DFT results

A neutral Zn vacancy (site 4 of 6) in HgZn6S5Se2 in R3m (42-atom cell, from the pure elements) was studied in r²SCAN, where its energy of formation equals 4.32 eV.

Within r²SCAN, the neutral Vac_Ni defect (next to 5 Si and 3 V) in VNi2Si3 in R3m, rhombohedral (supercell size: 24 atoms, reference: pure elements) is found to have an energy of formation of 1.64 eV.

Within rSCAN, a neutral Al vacancy in L12 ScAl3 in Pm-3m (32-atom cell, Sc-rich) (remark: doubtful: it includes the strain energy of another functional's geometry) is found to have an energy of formation of 0.90 eV.

The neutral Ir_Pt defect in W2Ir9Pt in P4/mmm, tetragonal (supercell size: 48 atoms, reference: pure elements) was studied in PBEsol, where its energy of formation equals 0.25 eV.

The neutral V_Se defect in SrCaSSe in R3m, rhombohedral (supercell size: 28 atoms, reference: pure elements) was studied in mBEEF (remark: doubtful: it includes the strain energy of another functional's geometry), where its energy of formation equals 4.93 eV.

The neutral He_i defect in FeTeSe in P2/m, monoclinic (supercell size: 24 atoms, reference: pure elements) was studied in PBEsol, where its energy of formation equals 1.97 eV.

The neutral V_La defect (site 1 of 2) in BaLa5S8 in I-4, tetragonal (supercell size: 28 atoms, reference: pure elements) was studied in PET-OMat-S (machine-learned potential) (remark: doubtful: the cell, or its vacuum, may be too small for this result), where its energy of formation equals 3.43 eV.

Within r2SCAN+SOC, the neutral V_Bi defect in Ba4BiSe2 in I4_1/amd, tetragonal (supercell size: 28 atoms, reference: pure elements) is found to have an energy of formation of 3.80 eV.

Within HSE06, the neutral V_Si defect (site 4 of 5) in GeSi5 in P6_3mc, hexagonal (48-atom supercell, Ge-rich conditions) (remark: doubtful: the cell, or its vacuum, may be too small for this result) is found to have an energy of formation of 3.08 eV.

The neutral Vac_V defect in Hf3Zr2VN6 in P4mm, tetragonal (supercell size: 48 atoms, reference: pure elements) was studied in r²SCAN (remark: not the ground state), where its energy of formation equals 0.91 eV.

A neutral C vacancy (site 1 of 7) in Hf4Zr3C7 in R3m (42-atom cell, from the pure elements) was studied in r2SCAN+SOC (remark: doubtful: it includes the strain energy of another functional's geometry), where its energy of formation equals 1.33 eV.

A neutral Ru vacancy in RuAgO4 in C2/c (24-atom cell, from the pure elements) was studied in TM (remark: doubtful: it includes the strain energy of another functional's geometry), where its energy of formation equals 9.08 eV.

Within HSE06, the neutral Mo_Te defect (site 2 of 4) in TaMo3S4Te4 in Pm, monoclinic (supercell size: 24 atoms, reference: pure elements) (remark: doubtful: it includes the strain energy of another functional's geometry) is found to have an energy of formation of 3.57 eV.

Within HSE06, the neutral O_i defect in Ca5MgS6 in C2/m, monoclinic (supercell size: 36 atoms, reference: pure elements) (remark: doubtful: it includes the strain energy of another functional's geometry) is found to have an energy of formation of -0.70 eV.

Within PBEsol, the neutral V_Ba defect in hcp barium in P6_3/mmc, hexagonal (supercell size: 36 atoms, reference: pure elements) is found to have an energy of formation of 1.17 eV.

Within PET-OMat-S (machine-learned potential), the neutral V_Bi defect in a sheet of Bi2Sb2S3Te3 (supercell size: 20 atoms, reference: pure elements) is found to have an energy of formation of 2.30 eV.